Simulation summary

## SnZrSi2O8 [I-4m2]
PBEsol results
density: 5.028 g/cm³
mean distance to the nearest neighbour: 1.716 Å
lattice constant a: 6.573 Å
lattice constant c: 6.024 Å
mean distance from the Zr site to its 4 nearest neighbours: 2.111 Å

## ZrPtGe [F-43m]
PBEsol results
formation energy: -1.0 eV per atom